underdense amorphous InGaZnO4 of density 5.53 g/cm³, Zn atom (bonded to 4 O; to 5 O without the defect; 1.74 Å from the defect) at an O vacancy (charge 0; the missing O was bonded to 1 In, 1 Ga and 1 Zn; nearest metals Ga at 1.5 Å, Zn at 1.7 Å, In at 2.1 Å, Ga at 2.8 Å and Ga at 3.3 Å)
functional: r2SCAN meta-GGA
remark: such values missed their lab check; a learned potential made the glass
⁶⁷Zn quadrupole coupling C_Q (eQV_zz/h): 13.3 MHz
η (EFG): 0.28

In-Ga-Zn oxide (amorphous, 2:2:1 metal atomic ratio), Zn atom (bonded to 5 O at 2.02 to 2.47 Å), defect-free, quenched sample 4
functional: LAK on r²SCAN geometries
remark: such values missed their lab check; a learned potential made the glass
⁶⁷Zn quadrupole coupling C_Q (eQV_zz/h): 5.8 MHz

amorphous oxide of In and Zn in the atomic ratio 1:3, Zn atom (bonded to 4 O; 2.78 Å from the defect) at an O vacancy holding two H (charge +2; as one H on metal and a hydroxyl; the missing O was bonded to 3 In and 1 Zn; nearest metals Zn at 2.1 Å, In at 2.1 Å, In at 2.2 Å, In at 2.7 Å and Zn at 2.8 Å)
functional: r2SCAN meta-GGA
remark: such values missed their lab check; a learned potential made the glass
⁶⁷Zn quadrupole coupling C_Q (eQV_zz/h): 24.7 MHz
η (EFG): 0.67

In-Ga-Zn oxide (amorphous, 1:3:2 metal atomic ratio), Zn atom (bonded to 3 O at 1.88 to 1.92 Å), defect-free, quenched sample 3
functional: r²SCAN with semicore states
remark: such values missed their lab check; a learned potential made the glass
⁶⁷Zn quadrupole coupling C_Q (eQV_zz/h): 53.3 MHz

In-Ga-Zn oxide (amorphous, 1:4:1 metal atomic ratio), Zn atom (bonded to 4 O at 1.99 to 2.07 Å), defect-free, quenched sample 1
functional: HSE06 on r²SCAN geometries
remark: such values missed their lab check; a learned potential made the glass
⁶⁷Zn quadrupole coupling C_Q (eQV_zz/h): -20.4 MHz

In-Ga-Zn oxide (amorphous, 1:3:6 metal atomic ratio), Zn atom (bonded to 4 O; 3.88 Å from the defect) at interstitial H (charge -1; as H on metal; nearest metals Ga at 1.6 Å, Zn at 1.9 Å, Zn at 2.6 Å, Ga at 2.7 Å and Ga at 3.1 Å)
functional: HSE06 on r²SCAN geometries
remark: such values missed their lab check; a learned potential made the glass; usually not the lowest form at this charge
⁶⁷Zn quadrupole coupling C_Q (eQV_zz/h): 20.9 MHz

In-Ga-Zn oxide (amorphous, 5:1:6 metal atomic ratio), Zn atom (bonded to 4 O; 2.96 Å from the defect) at interstitial H (charge +1; as a hydroxyl; nearest metals Zn at 2.5 Å, In at 2.5 Å, Ga at 2.6 Å, Zn at 2.7 Å and Zn at 3.0 Å)
functional: HSE06 on r²SCAN geometries
remark: such values missed their lab check; a learned potential made the glass; includes a lasting rearrangement of the glass
⁶⁷Zn quadrupole coupling C_Q (eQV_zz/h): 21.6 MHz

In-Ga-Zn oxide (amorphous, 2:1:1 metal atomic ratio), Zn atom (bonded to 4 O; 2.69 Å from the defect) at interstitial H (charge -1; as a hydroxyl; nearest metals Ga at 2.4 Å, In at 2.5 Å, In at 2.6 Å, Zn at 2.7 Å and In at 3.0 Å)
functional: r2SCAN meta-GGA
remark: such values missed their lab check; a learned potential made the glass; it may ionize in a larger cell; metals trap two of the electrons, and in HSE06 such forms are almost never as stable as charge +1; the sign means little, as η is near 1
⁶⁷Zn quadrupole coupling C_Q (eQV_zz/h): 25.6 MHz
η (EFG): 0.91

amorphous In-Ga-Zn oxide (In:Ga:Zn = 1:2:1), Zn atom (bonded to 4 O at 1.93 to 2.10 Å), defect-free, quenched sample 3
functional: HSE06 on r²SCAN geometries
remark: such values missed their lab check; a learned potential made the glass
⁶⁷Zn quadrupole coupling C_Q (eQV_zz/h): 21.6 MHz

amorphous oxide of In and Zn in the atomic ratio 1:2, Zn atom (bonded to 5 O at 2.00 to 2.30 Å), defect-free, quenched sample 2
functional: r²SCAN with semicore states
remark: such values missed their lab check; a learned potential made the glass
⁶⁷Zn quadrupole coupling C_Q (eQV_zz/h): 17.3 MHz

In-Ga-Zn oxide (amorphous, 1:1:4 metal atomic ratio), Zn atom (bonded to 4 O; 3.93 Å from the defect) at an O vacancy (charge 0; the missing O was bonded to 1 Ga and 2 Zn; nearest metals Ga at 1.5 Å, Zn at 1.7 Å, Zn at 1.7 Å, Zn at 3.4 Å and Zn at 3.4 Å)
functional: r2SCAN meta-GGA
remark: such values missed their lab check; a learned potential made the glass
⁶⁷Zn quadrupole coupling C_Q (eQV_zz/h): -19.2 MHz
η (EFG): 0.69

amorphous oxide of In and Zn in the atomic ratio 1:5, Zn atom (bonded to 4 O; 2.28 Å from the defect) at interstitial H (charge -1; as a hydroxyl; nearest metals Zn at 2.3 Å, Zn at 2.4 Å, Zn at 2.4 Å, Zn at 2.5 Å and In at 2.8 Å)
functional: HSE06 on r²SCAN geometries
remark: such values missed their lab check; a learned potential made the glass; it may ionize in a larger cell; metals trap two of the electrons, and in HSE06 such forms are almost never as stable as charge +1
⁶⁷Zn quadrupole coupling C_Q (eQV_zz/h): -8.2 MHz